First-principles data

hexagonal MnPtGa(10$\bar{1}$0), top layer 2 Mn, then PtGa by r2SCAN → work function 3.84 eV
V$_4$Al$_{23}$(0001) (No. 194), top layer half a layer of Al, then 4 Al by r2SCAN → work function 4.20 eV